formula  symmetry  method  remark  E_form [eV/atom]
SnHf₃CGe₃  P3m1, trigonal  PBEsol  doubtful: it relaxed to a cell whose proportions differ from the given one's by over 8%  0.5
Na₂ZnCl₄  Cmmm, orthorhombic  PBEsol  -  -1.6
Ca₂Au₄ZnGaIn₂  C222, orthorhombic  MACE-MPA-0 (machine-learned potential)  -  -0.5
VWO₂  R3̄m, rhombohedral  r2SCAN  -  -1.6
LaY₂LuO₆  P3m1, trigonal  SCAN+rVV10  doubtful: it includes the strain energy of another functional's geometry  -3.9
TaMoAs₂  Imm2, orthorhombic  HSE06  doubtful: it includes the strain energy of another functional's geometry  -0.5
CuAgBr2Cl2  C2  OFR2  not the ground state; doubtful: it includes the strain energy of another functional's geometry  -0.5
GePtO4  I41md  WC  doubtful: it includes the strain energy of another functional's geometry  -1.1